ScAsS3 in P21/m by r²SCAN+rVV10 -> formation energy -1.10 eV per atom